## AlBa2LiGe2 in Ibam, No. 72
DFT-r2SCAN results
ħω_p: 0.96 eV
rms Fermi velocity ⟨v_F²⟩^(1/2): 3.71 ×10⁵ m/s
interconnect figure of merit ρλ: 212 ×10⁻¹⁶ Ω m²
lowest plasma frequency ω_p: 0.54 eV
maximum Drude plasma frequency: 1.15 eV
ρ_0λ along the best axis: 161 ×10⁻¹⁶ Ω m²

## Ga2Eu3 in C2/c, No. 15
DFT-r2SCAN results
Ga 4p orbital occupancy per atom: 2.2
Ga 4p-band center vs. E_F (occupied states): -1.39 eV

## CuAgBa4O6 in Cmcm, No. 63
r²SCAN+U results
O 2p orbital occupancy per atom: 5.3
oxygen 2p band centre (filled states only, valence band top at zero): -1.74 eV

## Sn3La5O in P6_3/mcm, No. 193
DFT-r2SCAN results
mean atomic volume: 29.3 Å³/atom

## K3InO3 in P-1
r²SCAN shifted to the HSE06 gap results
refractive index at 589 nm in a direction 51° from the a axis: 1.69
refractive index at 589 nm in a direction 39° from the a axis: 1.76
refractive index at 589 nm in a direction 21° from the b axis: 1.79

## Rh3Mg3Si8 in F-43m, No. 216
DFT-r2SCAN results
CIELAB lightness L*: 74
colour parameter a*: 7
CIELAB yellow-blue coordinate b*: 0.00
metric chroma C*_ab: 7

## CaTlAsCl6 in P312, No. 149
r²SCAN+rVV10 results
E above hull: 73 meV per atom
crystal binding energy relative to isolated atoms: 3.27 eV/atom
ρ: 3.29 g cm⁻³
DFT+SOC formation energy: -1.525 eV/atom

## Ti4BTe2 in I4/m, No. 87
DFT-r2SCAN results
magnetic moment: 0.00 Bohr magnetons per atom